zinc-blende ZnS, Ni replacing Zn, in its lowest form at each charge | r²SCAN (remark: not checked against measurements) | lowest principal value of the elastic dipole (positive if it expands the crystal) (charge -1, Fermi level at the valence band top) -4.5 eV | middle principal value of the elastic dipole (positive if it expands the crystal) (charge -1, Fermi level at the valence band top) -2.1 eV | highest principal value of the elastic dipole (positive if it expands the crystal) (charge -1, Fermi level at the valence band top) -2.1 eV
Hf₀.₅Zr₀.₅O₂, polar orthorhombic phase (Pca21), clamped to the polar phase's (011) plane at -2% biaxial strain, in its own lowest orientation, one quasi-random Hf16Zr16O64 cell | r2SCAN+rVV10 (remark: not checked against measurements) | energy relative to the polar Pca21 film 0.0 meV per formula unit
Be/Ti co-substituted wurtzite AlN with cation-site fractions of 4.17% Be and 4.17% Ti, stress-free, one quasi-random Al44Be2Ti2N48 cell | GGA-PBEsol (remark: not checked against measurements) | lattice constant a 3.113 Å | lattice constant c 4.962 Å
bare C54-TiSi2(001), W atom (in Cl3W; bonded to 3 Cl, and to 2 Si and 2 Ti of the surface) of reacted WCl6 (split into Cl3W (on Si and Ti) and 3 × Cl (on Ti)), coverage 0.64 per nm² | RPBE ΔSCF on r2SCAN+rVV10 geometries (remark: its lab check passed, but had no case like this; the thin slab distorts; the surface is metastable, as it has a lower form; its calibration, in a metal, may not carry over; other products may be lower; less sure for a transition metal in a compound) | core-level W 4f7/2 binding energy (from the Fermi level, calibrated to one measured line) 31.40 eV
SiH₄/WSi₂(112) adsorption system (tetragonal phase, Si-terminated, 7.2 Si/nm² preadsorbed), 1.24 nm² cell | rev-vdW-DF2 (remark: this method missed its lab check on clean surfaces) | adsorption energy (negative if bound) -0.29 eV | change in adsorption energy from the clean surface (positive if weaker) -0.06 eV
zinc oxide, defect pair of an O vacancy and In replacing Zn, net spin 0 μB at charge +3 and 1 μB at charge +2, in a metastable form at charge +2 | HISS (remark: one charge is never the lowest (negative U); the pair isn't bound at some charges; one vibration describes it poorly; such values missed their lab check) | Huang Rhys factor (charge +3, from the geometry of charge +2) 75 | effective phonon energy (charge +3, along the +3/+2 configuration coordinate) 20 meV | effective phonon energy (charge +2, along the +3/+2 configuration coordinate) 15 meV
a-InGaO (In:Ga = 1:1), O atom (bonded to 1 In and 2 Ga; 3.51 Å from the defect) at interstitial H (charge +1; as a hydroxyl; nearest metals In at 2.5 Å, Ga at 2.5 Å, Ga at 2.7 Å, Ga at 3.1 Å and Ga at 3.1 Å) | r²SCAN (remark: not checked against measurements; a learned potential made the glass; includes a lasting rearrangement of the glass; without the cell's charged background, about 0.2 eV higher per unit of positive charge; with the core hole its sign may differ) | initial-state O 1s binding-energy shift (relative to its element's mean in the defect-free film) -0.61 eV | initial-state O 1s binding-energy shift (relative to the same atom without the defect) 0.04 eV
SiH4 adsorbed on Si-terminated MnP-type RhSi(011) (axes b < a < c) precovered with 8.8 Cl per nm², 1.58 nm² cell | r2SCAN+rVV10//rev-vdW-DF2 (remark: the same calculation in rev-vdW-DF2 missed its lab check on clean surfaces) | adsorption energy (negative if bound) -0.21 eV
a-GaZnO (Ga:Zn = 2:1), O atom (bonded to 1 Ga and 2 Zn at 1.81 to 2.02 Å), defect-free, quenched sample 4 | HSE06 on r2SCAN geometries (remark: such values missed their lab check; a learned potential made the glass) | quadrupole coupling C_Q of ¹⁷O 5.42 MHz
unpassivated (110) face of rutile-structured TiO₂, ordered monolayer of the phosphonic acid C12H24F3O3P (R-PO(OH)2 → RPO3H* + H*, R = 12,12,12-trifluorododecyl, H* on a surface anion), 3.92 molecules per nm², 3 per cell | rev-vdW-DF2 (remark: this kind of calculation missed its lab check; sensitive to the slab's thickness; such tilts were far too large; not every molecule is bonded to the surface; protons moved, so the layer isn't quite the equation's product) | mean tilt of the tails from the surface normal 41.3 degrees
reaction Ni(CH2CHCH2)(Cp)* → Ni(CH2CCH2)(Cp)* + H* on Ni-terminated δ-Ni2Si(100) (axes b < a < c) precovered with 7.6 H per nm², 1.05 nm² cell | harmonic transition-state theory on optB88-vdW//rev-vdW-DF2 (remark: the same calculation in rev-vdW-DF2 missed its lab check on clean surfaces' barriers; the surface itself rearranges; the layer rearranges into a higher form than its reference, and a lower one may exist; only an estimate, as no saddle converged; may be too fast, as any rise to the separated fragments isn't counted) | log10 of the reaction probability per collision from the gas (300 °C, if the layer doesn't block it) 0.0
the third transition state in the aqueous cleavage of the Si-O bond of Si(OSiH3)(OH)2-OH (a cluster model of SiO2) by HF2⁻ with NH4⁺, 3 further explicit waters, etchant at 1 mol/L, its parts already together, associative path; at this point: Si-O breaks | B3LYP-D4/C-PCM | Si-O distance (bond to the leaving group) 2.238 Å | magnitude of the imaginary frequency 123 cm-1
cubic tungsten in Im3̄m, #229, Pt randomly substituted for W, 12.0 per 100 lattice sites, atoms at rest, averaged over directions | r2SCAN + Kubo-Greenwood on PBEsol geometries | residual resistivity 70.3 μΩ cm | residual resistivity per defect concentration 5.9 μΩ cm per % of sites
V_O in a-In-Sn-Zn-O (In:Sn:Zn = 4:1:1), mean over sites | DD-PBE0 (remark: a learned potential made the glass; not checked against measurements) | lowest single-hop barrier (charge +2, the vacancy moves) 0.64 eV
a-In–Ga–Zn–O with cation ratio In:Ga:Zn = 2:3:1, Ga atom (bonded to 4 O; to 5 O without the defect; 2.51 Å from the defect) at an O vacancy (charge 0; the missing O was bonded to 3 In and 1 Ga; nearest metals In at 1.7 Å, In at 2.3 Å, Ga at 2.5 Å, Ga at 2.8 Å and In at 2.8 Å) | LAK on r2SCAN geometries (remark: such values missed their lab check; a learned potential made the glass) | quadrupole coupling C_Q of ⁷¹Ga 10.5 MHz
the reaction COH* → CO* + H* on Al/Cu-terminated θ-CuAl2(101) | harmonic transition-state theory on r2SCAN+rVV10//rev-vdW-DF2 (remark: the same calculation in rev-vdW-DF2 missed its lab check on barriers) | log10 of the forward rate constant in s⁻¹ (200 °C) 8.0 | log10 of the forward rate constant in s⁻¹ (300 °C) 8.9 | log10 of the forward rate constant in s⁻¹ (400 °C) 9.5 | log10 of the backward rate constant in s⁻¹ (300 °C, per site at unit coverages) 0.0
SiO2 on 4H-SiC(1-100), Si atom (bonded to 4 O at 1.59 to 1.77 Å; 3.9 Å from the defect's centre; 3.0 Å into the amorphous SiO2 from the interface) at an O vacancy (charge +2; 4.6 Å into the amorphous SiO2 from the interface) in a stack | PBEsol ΔSCF on HSE06 geometries (remark: atoms' shifts narrowly missed their lab check; one small model of the interface; atoms move off their sites; the frozen core made Si's shifts 12% too large in test molecules; not converged with the cell's size) | core-level Si 2p binding-energy shift (relative to the same atom without the defect) 0.97 eV | initial-state part of the Si 2p shift (relative to the same atom without the defect) 1.17 eV
gallium arsenide, Pt replacing Ga, charge -2, spin 1/2, about Cs symmetry, nucleus: Pt with 4 As at 2.41 to 2.42 Å, part of the defect and with the most spin | HSE06 (remark: transition-metal guests' couplings missed their lab check; much of the isotropic part may be the PAW potential's error; the orbital term is left out, and may be large) | isotropic ¹⁹⁵Pt hyperfine coupling a -168 MHz
tetragonal ordered In₀.₅Al₀.₅P in P4̄m2, #115, Ni in an interstitial position, with the pure elements as reservoirs | r2SCAN with HSE06 band edges (remark: a lower state may be missing; not checked against measurements) | formation energy with Fermi level in mid gap 1.08 eV | most stable charge with Fermi level in mid gap 0.00 e
monoclinic HfO2 in P21/c, Rh on Hf's site, charge +1, spin 1, about C1 symmetry, nucleus: Hf with 7 O at 2.02 to 2.30 Å, 3.45 Å from the atom with the most spin | HSE06 (remark: hardly checked against measurements for such a metal; the isotropic part lacks core polarization) | principal ¹⁷⁷Hf hyperfine value (smallest in size) 3.48 MHz | principal ¹⁷⁷Hf hyperfine value (middle in size) 3.62 MHz | principal ¹⁷⁷Hf hyperfine value (largest in size) 5.25 MHz
amorphous InGaZnO4 of low density (5.24 g/cm³), O atom (of a hydroxyl; neighbours Ga at 1.86 Å (which has 4 O), Ga at 1.93 Å (4 O); H at 0.997 Å; 1.0 Å from the defect) at interstitial H (charge +1; as a hydroxyl; nearest metals Ga at 2.4 Å, Ga at 2.5 Å, Zn at 2.9 Å, Zn at 3.1 Å and Ga at 3.2 Å), 1 eV broadening, energy scale calibrated to ZnO's measured peak | LAK with a full core hole on r2SCAN geometries (remark: such values missed their lab check; a learned potential made the glass) | onset of the O K-edge absorption (where the cross-section reaches 0.25 Mb) 534.21 eV | centroid of the O K-edge absorption (over 528 to 548 eV) 539.74 eV | peak energy of the O K-edge absorption (1st of 2 peaks) 539.5 eV | peak energy of the O K-edge absorption (2nd of 2 peaks) 544.6 eV
Al-O cleavage reaction in the wet etch of Al silicate by aqueous OH⁻ (model cluster Al(OH)₂(H₂O)-OSi(OH)₃), 3 further explicit waters, etchant at 1 mol/L, hydrolysis | DLPNO-CCSD(T)/CBS//B3LYP-D4 plus ωB97M-V/SMD solvation (remark: this method missed its lab check; includes the metal's uptake of water; the metal may hold too few waters; forms with a further bridge, which can be much lower, were left out) | Gibbs energy of the reactant complex relative to the separated reactants (25 °C) -71.0 kJ/mol | Gibbs energy of the transition state relative to the separated reactants (Al-O breaks, 25 °C) -17.0 kJ/mol | Gibbs energy of the product complex relative to the separated reactants (25 °C) -54.7 kJ/mol
clean bixbyite In₂O₃(111), ligand transfer O* + TaF5 → O-TaF4* + F*, which hands F to a top In atom (originally bonded to 5 O), 1.78 nm² cell | transition-state theory on RPBE//r2SCAN+rVV10 (remark: not checked against measurements; a higher saddle may lie on the way; the barrier may be largely the molecule's release from another site; the ligand ends on another atom) | log10 of the rate constant of crossing the barrier in s⁻¹ (from the adsorbed state, 150 °C) 6.0 | log10 of the rate constant of crossing the barrier in s⁻¹ (from the adsorbed state, 250 °C) 7.4 | log10 of the rate constant of crossing the barrier in s⁻¹ (from the adsorbed state, 350 °C) 8.4
MgAl2O4 in Fd-3m, spinel structure, in shear on (111) along [-1-12], other stresses relaxed | r²SCAN (remark: this method missed its lab check; in r2SCAN an instability sets in before the peak) | ideal shear strength (first peak of the true stress) 20.8 GPa | ratio of the ideal strength to the shear modulus 0.266